According to LAK on r2SCAN geometries, an O atom (bonded to 2 In and 1 Ga; 3.19 Å from the defect) at an O vacancy holding two H (charge 0; as two H on metals; the missing O was bonded to 2 In and 2 Zn; nearest metals Zn at 2.1 Å, In at 2.2 Å, Zn at 2.6 Å, In at 3.2 Å and Ga at 3.4 Å) in low-density amorphous structure of InGaZnO<sub>4</sub> at 5.24 grams per cubic centimetre (remark: such values missed their lab check; a learned potential made the glass; includes a lasting rearrangement of the glass) has a quadrupole coupling C_Q of ¹⁷O of 4.61 MHz.